At the TASK on r²SCAN geometries level, the (111) ISF in InSb (space group F-43m) (biaxially stretched by 2% in the plane, recurring with a period of 52 Å) (remark: not checked against measurements) shows a calculated band gap reduction of 0.061 eV, a ΔE<sub>v</sub> relative to the perfect crystal of 0.054 eV and an E<sub>CBM</sub> − E<sub>CBM</sub>(perfect crystal) of -0.007 eV.